Calculated properties

Within DFT-PBEsol, SnAgAu₄ [#12] is found to have a compression modulus of 136 GPa.
Within MACE-MPA-0 (machine-learned potential), Ga₂AgNaSe₄ [#82] is found to have an average volume per atom of 26.7 Å³ per atom.